[PtCl(OH)$_{3}$(H$_{2}$O)$_{2}$] = [PtCl(OH)$_{4}$(H$_{2}$O)]⁻ + H⁺ in aqueous solution
functional: r2SCAN-D4/SMD//B3LYP-D4 with 12 explicit outer waters
remark: the same calculation in ωB97M-V/SMD missed its lab check; the method's mean absolute error on like measurements is 2.6 log units
pKa at 25 °C: 5.2

the aqueous equilibrium [VO2(C2H4O2)(H2O)3]⁺ ⇌ [VO(C2H3O2)(OH)2(H2O)] + H2O + H⁺, ligand, in any protonation state: acetate
functional: DLPNO-CCSD(T)/CBS//B3LYP-D4 plus ωB97M-V/SMD solvation with no outer waters and a literature proton hydration energy
remark: the same calculation in ωB97M-V/SMD missed its lab check; the method's mean absolute error on like measurements is 4.4 log units
pKa at 25 °C: -0.3

[WO$_{2}$(C$_{2}$H$_{4}$NO$_{2}$)(OH)(H$_{2}$O)] = [WO$_{2}$(C$_{2}$H$_{4}$NO$_{2}$)(OH)$_{2}$]⁻ + H⁺ in aqueous solution, ligand, in any protonation state: glycinate
functional: r2SCAN-D4/SMD//B3LYP-D4 with 12 explicit outer waters
remark: the same calculation in ωB97M-V/SMD missed its lab check; the method's mean absolute error on like measurements is 2.6 log units
pKa at 25 °C: 1.0

reaction [Sn(OH)(H$_{2}$O)$_{5}$]³⁺ ⇌ [Sn(OH)$_{2}$(H$_{2}$O)$_{4}$]²⁺ + H⁺ in aqueous solution
functional: PBE0-D3(BJ)/SMD//B3LYP-D4 with 12 explicit outer waters
remark: the same calculation in ωB97M-V/SMD missed its lab check; the method's mean absolute error on like measurements is 2.2 log units
pKa at 25 °C: -2.7

ionization equilibrium C$_{4}$H$_{4}$O$_{4}$ ⇌ H⁺ + C$_{4}$H$_{3}$O$_{4}$⁻ (aqueous), ligand, in any protonation state: maleate
functional: ωB97M-V/SMD//B3LYP-D4 with 12 explicit outer waters plus a DLPNO-CCSD(T) correction found without them
remark: the method's mean absolute error on like measurements is 1.0 log units
pKa at 25 °C: 2.8

aqueous deprotonation with ligand loss [Ag(C$_{2}$H$_{3}$N$_{3}$)(H$_{2}$O)$_{2}$]⁺ → [Ag(C$_{2}$H$_{2}$N$_{3}$)(H$_{2}$O)] + H$_{2}$O + H⁺, ligand, in any protonation state: 1,2,4-triazole
functional: PBE0-D3(BJ)/SMD//B3LYP-D4 with no outer waters and a literature proton hydration energy
remark: the same calculation in ωB97M-V/SMD missed its lab check; the method's mean absolute error on like measurements is 4.1 log units
pKa at 25 °C: 8.6

reaction [WO(OH)2(H2O)3]²⁺ ⇌ [WO2(OH)(H2O)3]⁺ + H⁺ in aqueous solution
functional: PBE0-D3(BJ)/SMD//B3LYP-D4 with no outer waters and a literature proton hydration energy
remark: the same calculation in ωB97M-V/SMD missed its lab check; the method's mean absolute error on like measurements is 4.1 log units
pKa at 25 °C: -12.1

the aqueous equilibrium [In(C6H4O2)(H2O)4]⁺ ⇌ [In(C6H4O2)(OH)(H2O)3] + H⁺, ligand, in any protonation state: catecholate
functional: ωB97M-V/SMD//B3LYP-D4 with no outer waters and a literature proton hydration energy
remark: this method missed its lab check; the method's mean absolute error on like measurements is 4.1 log units
pKa at 25 °C: 2.0
standard Gibbs energy of reaction at 25 °C: 11.5 kJ/mol

reaction [La(OH)(H$_{2}$O)$_{7}$]²⁺ ⇌ [La(OH)$_{2}$(H$_{2}$O)$_{6}$]⁺ + H⁺ in aqueous solution
functional: ωB97M-V/SMD//B3LYP-D4 with 12 explicit outer waters
remark: this method missed its lab check; the method's mean absolute error on like measurements is 1.6 log units
pKa at 25 °C: 9.7
standard Gibbs energy of reaction at 25 °C: 55.6 kJ/mol

aqueous deprotonation with ligand loss [Cu(C$_{2}$H$_{7}$NO)(H$_{2}$O)$_{2}$]⁺ → [Cu(C$_{2}$H$_{7}$NO)(OH)] + H$_{2}$O + H⁺, ligand, in any protonation state: ethanolamine
functional: ωB97M-V/SMD//B3LYP-D4 with no outer waters and a literature proton hydration energy
remark: this method missed its lab check; the method's mean absolute error on like measurements is 4.1 log units
pKa at 25 °C: 5.5
standard Gibbs energy of reaction at 25 °C: 31.6 kJ/mol

reaction [Mo(NH$_{3}$)(H$_{2}$O)$_{5}$]³⁺ ⇌ [Mo(NH$_{3}$)(OH)(H$_{2}$O)$_{4}$]²⁺ + H⁺ in aqueous solution
functional: r2SCAN-D4/SMD//B3LYP-D4 with 12 explicit outer waters
remark: the same calculation in ωB97M-V/SMD missed its lab check; the method's mean absolute error on like measurements is 2.6 log units
pKa at 25 °C: 2.0

ionization equilibrium C$_{6}$H$_{5}$NO$_{2}$ ⇌ H⁺ + C$_{6}$H$_{4}$NO$_{2}$⁻ (aqueous), ligand, in any protonation state: picolinate
functional: LC-ωPBE-D3(BJ)/SMD//B3LYP-D4 with no outer waters and a literature proton hydration energy
remark: the same calculation in ωB97M-V/SMD missed its lab check; the method's mean absolute error on like measurements is 3.8 log units
pKa at 25 °C: 9.3

reaction [Ni(NO$_{3}$)(H$_{2}$O)$_{5}$]⁺(aq) ⇌ [Ni(NO$_{3}$)(OH)(H$_{2}$O)$_{4}$](aq) + H⁺(aq), ligand, in any protonation state: nitrate
functional: ωB97M-V/SMD//B3LYP-D4 with 12 explicit outer waters
remark: this method missed its lab check; the method's mean absolute error on like measurements is 1.6 log units
pKa at 25 °C: 8.4
standard Gibbs energy of reaction at 25 °C: 48.0 kJ/mol

the aqueous equilibrium [Ni(C2H7NO)(H2O)4]²⁺ ⇌ [Ni(C2H6NO)(H2O)4]⁺ + H⁺, ligand, in any protonation state: ethanolamine
functional: ωB97M-V/SMD//B3LYP-D4 with no outer waters and a literature proton hydration energy
remark: this method missed its lab check; the method's mean absolute error on like measurements is 4.1 log units
pKa at 25 °C: 9.7
standard Gibbs energy of reaction at 25 °C: 55.6 kJ/mol

ionization equilibrium [Si(H$_{2}$SiO$_{4}$)(OH)$_{3}$]⁻ ⇌ H⁺ + [SiO(H$_{2}$SiO$_{4}$)(OH)$_{2}$]²⁻ in water, ligand, in any protonation state: silicate
functional: ωB97M-V/SMD//B3LYP-D4 with 12 explicit outer waters plus a DLPNO-CCSD(T) correction found without them
remark: the same calculation in ωB97M-V/SMD missed its lab check; the method's mean absolute error on like measurements is 1.9 log units
pKa at 25 °C: 12.8

deprotonation of C$_{2}$H$_{6}$NO$_{2}$⁺ to C$_{2}$H$_{5}$NO$_{2}$ and H⁺ in aqueous solution, ligand, in any protonation state: glycinate
functional: ωB97M-V/SMD//B3LYP-D4 with 12 explicit outer waters
remark: the method's mean absolute error on like measurements is 1.1 log units; a structure keeps a stray imaginary mode
pKa at 25 °C: 1.7
standard Gibbs energy of reaction at 25 °C: 9.5 kJ/mol

reaction [Ga(C$_{3}$H$_{2}$O$_{4}$)(H$_{2}$O)$_{4}$]⁺(aq) ⇌ [Ga(C$_{3}$H$_{2}$O$_{4}$)(OH)(H$_{2}$O)$_{3}$](aq) + H⁺(aq), ligand, in any protonation state: malonate
functional: ωB97M-V/SMD//B3LYP-D4 with no outer waters and a literature proton hydration energy
remark: this method missed its lab check; the method's mean absolute error on like measurements is 4.1 log units
pKa at 25 °C: -0.8
standard Gibbs energy of reaction at 25 °C: -4.7 kJ/mol

[Zr(C$_{2}$H$_{4}$NO$_{2}$)(OH)$_{3}$(H$_{2}$O)] = [Zr(C$_{2}$H$_{4}$NO$_{2}$)(OH)$_{4}$]⁻ + H⁺ in aqueous solution, ligand, in any protonation state: glycinate
functional: PBE0-D3(BJ)/SMD//B3LYP-D4 with 12 explicit outer waters
remark: the same calculation in ωB97M-V/SMD missed its lab check; the method's mean absolute error on like measurements is 2.2 log units
pKa at 25 °C: 7.0

[Sb(C$_{2}$H$_{3}$O$_{2}$)(OH)$_{2}$(H$_{2}$O)] = [Sb(C$_{2}$H$_{3}$O$_{2}$)(OH)$_{3}$]⁻ + H⁺ in aqueous solution, ligand, in any protonation state: acetate
functional: ωB97M-V/SMD//B3LYP-D4 with no outer waters and a literature proton hydration energy
remark: this method missed its lab check; the method's mean absolute error on like measurements is 4.1 log units
pKa at 25 °C: 5.9
standard Gibbs energy of reaction at 25 °C: 33.6 kJ/mol

the aqueous equilibrium [InF3(H2O)4] ⇌ [InF3(OH)(H2O)2]⁻ + H2O + H⁺
functional: ωB97M-V/C-PCM//B3LYP-D4 with no outer waters and a literature proton hydration energy
remark: the same calculation in ωB97M-V/SMD missed its lab check
pKa at 25 °C: 3.1

aqueous-phase deprotonation [Zr(OH)$_{2}$(H$_{2}$O)$_{6}$]²⁺ → [Zr(OH)$_{3}$(H$_{2}$O)$_{3}$]⁺ + H⁺ + 2 H$_{2}$O
functional: ωB97M-V/SMD//B3LYP-D4 with 12 explicit outer waters
remark: this method missed its lab check; the method's mean absolute error on like measurements is 1.6 log units
pKa at 25 °C: 4.1
standard Gibbs energy of reaction at 25 °C: 23.5 kJ/mol

reaction [In(H$_{3}$SiO$_{4}$)(H$_{2}$O)$_{5}$]²⁺ ⇌ [In(H$_{3}$SiO$_{4}$)(OH)(H$_{2}$O)$_{4}$]⁺ + H⁺ in aqueous solution, ligand, in any protonation state: silicate
functional: ωB97M-V/C-PCM//B3LYP-D4 with no outer waters and a literature proton hydration energy
remark: the same calculation in ωB97M-V/SMD missed its lab check
pKa at 25 °C: -5.1

[Zr(C$_{2}$H$_{3}$O$_{2}$)(OH)$_{3}$(H$_{2}$O)$_{2}$] = [Zr(C$_{2}$H$_{3}$O$_{2}$)(OH)$_{4}$(H$_{2}$O)]⁻ + H⁺ in aqueous solution, ligand, in any protonation state: acetate
functional: DLPNO-CCSD(T)/CBS//B3LYP-D4 plus ωB97M-V/SMD solvation with no outer waters and a literature proton hydration energy
remark: the same calculation in ωB97M-V/SMD missed its lab check; the method's mean absolute error on like measurements is 4.4 log units
pKa at 25 °C: 8.4

the aqueous equilibrium [Co(C2H6O7P2)(H2O)4] ⇌ [Co(C2H5O7P2)(H2O)4]⁻ + H⁺, ligand, in any protonation state: 1-hydroxyethane-1,1-diphosphonate
functional: ωB97M-V/SMD//B3LYP-D4 with 12 explicit outer waters
remark: this method missed its lab check; the method's mean absolute error on like measurements is 1.6 log units
pKa at 25 °C: 4.6
standard Gibbs energy of reaction at 25 °C: 26.0 kJ/mol